Computed values

clean (1̄11) surface of monoclinic HfO₂, one impact of a neutral 50 eV Kr atom, incidence ⊥ surface, O 0.80 Å off the incident axis at depth 1.2 Å, Hf 1.59 Å off it at depth 1.2 Å, slab T = 0 K, depth from the top host atom (+ below, − above) | r2SCAN molecular dynamics (remark: one trajectory, not a mean) | projectile depth position (t = 1.2 fs): -3.02 angstrom | projectile depth position (t = 7.3 fs): -2.37 angstrom | projectile depth position (t = 13.3 fs): -1.72 angstrom | projectile depth position (t = 19.4 fs): -1.07 angstrom | projectile depth position (t = 25.7 fs): -0.43 angstrom | projectile depth position (t = 33 fs): 0.21 angstrom
low-cristobalite SiO₂(101) (single-silanol coverage: 4.9 nm⁻²), band of the C-C stretch of CH3 bonded to C (mixed with the rock of CH3 bonded to C; the higher in wavenumber of 2 such; 2 modes per cell) at the reacting site after the step O-SiMe3* + [AlMe2(OiPr)]2 → O-Al2Me3(OiPr)2* + SiMe4 (earlier: SiMe3(NMe2) binds at O-H and loses NMe2 as HNMe2), lateral cell size 1.6 nm² | PBEsol (remark: such values missed their lab check in r2SCAN+rVV10; the product may have lower forms) | intensity-weighted average harmonic wavenumber: 1136 cm^-1